HSEsol run on rhombohedral germanium carbide [R-3m, #166] finished: calculated bandgap energy = 1.07 eV